DFT results

Q: What does DFT (r2SCAN) give for one impact of a neutral 25 eV Xe atom on ML WSe2 (incident along the normal, on a line that passes 0.51 Å from Se at the top and 1.48 Å from W 1.7 Å below the top, slab at 0 K) (remark: not checked against measurements; one trajectory, not a mean)?
A: The lasting energy change (of the relaxed slab and whatever left it, at rest, over the untouched slab and the free projectile) is 6.63 eV.

Q: What does r2SCAN with a full core hole give for an O atom (neighbours In at 2.08 Å (which has 5 O), In at 2.08 Å (5 O), In at 2.18 Å (6 O)) in amorphous In-Zn oxide (In:Zn = 2:1) (defect-free, quenched sample 4, 1 eV broadening, energy scale calibrated to ZnO's measured peak) (remark: not checked against measurements; a learned potential made the glass)?
A: The peak cross-section of the O K-edge absorption (1st of 2 peaks) is 0.89 Mb and the peak cross-section of the O K-edge absorption (2nd of 2 peaks) is 0.82 Mb.

Task: estimate the harmonic transition-state theory on r2SCAN+rVV10//rev-vdW-DF2 result for the reaction Ru(C2H5)Cp(CO)2* + O* → Ru(C2H5)(CO)2* + cyclo[CH(O)CHCHCHCH]* on Ru(10-15) precovered with 5.9 O per nm² (1.69 nm² cell) (remark: the same calculation in rev-vdW-DF2 missed its lab check on clean surfaces' barriers; the layer rearranges into a higher form than its reference, and a lower one may exist; the barrier may be far too high, as the path may not begin at the reactant's lowest pose; the search may have missed a lower arrangement of the layer; a lower path, on which other bonds change too, may exist; the barrier may be too low, as DFT didn't follow the whole path; a lower path may have been missed; DFT didn't follow the whole path; may be too fast, as any rise to the separated fragments isn't counted).
Answer: log10 of the forward rate constant in s⁻¹ (200 °C, per site at unit coverages) -15.3, log10 of the forward rate constant in s⁻¹ (300 °C, per site at unit coverages) -10.3 and log10 of the forward rate constant in s⁻¹ (400 °C, per site at unit coverages) -6.8

Task: estimate the PBEsol on HSE06 geometries result for the (N_B + Al_B) complex in h-boron nitride (space group P6_3/mmc) (at the measured lattice, charge -1, spin 1/2, about C1 symmetry, nucleus: N with 3 N at 1.42 to 1.48 Å, part of the defect, 4.41 Å from the atom with the most spin) (remark: this charge is never the stable one; a lower, rearranged state exists).
Answer: isotropic ¹⁴N hyperfine coupling a 2.10 MHz, axial ¹⁴N hyperfine coupling b (A∥ = a + 2b) 0.06 MHz, quadrupole coupling eQVzz/h of ¹⁴N -7.50 MHz and net spin on the atom (in its Voronoi cell) 0.001 electrons

Q: What does r2SCAN+rVV10 give for the Au(111) surface carrying 3.4 adsorbed chlorine atoms per nm², with no termination before adsorption (0.87 nm² cell) (remark: this method missed its lab check on level shifts)?
A: The work function is 5.81 eV and the change in work function from the unmodified surface is 0.54 eV.

Q: What does HSE06 on r2SCAN geometries give for interstitial Ir in amorphous Si4O5N2 (charge -1, Fermi level at mid-gap, mean over cells' lowest sites) (remark: not checked against measurements; a learned potential made the glass)?
A: The solution energy (against a free Ir atom) is -3.54 eV.

Q: What does r2SCAN+rVV10//rev-vdW-DF2 give for the reaction SiHCl3* → SiHCl2* + Cl* on Ru/Si-terminated CsCl-type RuSi(110) precovered with 7.2 Cl per nm² (0.97 nm² cell) (remark: the same calculation in rev-vdW-DF2 missed its lab check on clean surfaces' barriers; the surface itself rearranges; the layer rearranges into a higher form than its reference, and a lower one may exist; DFT didn't follow the whole path)?
A: The activation barrier from the adsorbed reactant is 1.70 eV and the energy of the transition state relative to the gas-phase reactant is 1.29 eV.

Task: estimate the hybrid DFT (HSE06) result for N on O's site in tetragonal PbTiO3 (space group P4mm) (on the 2c site with 2 Ti neighbours at a mean 1.97 Å).
Answer: distance from the N atom to its nearest neighbour, O (charge +5) 1.23 Å and displacement of the N atom from the lattice site (charge +5) 2.01 Å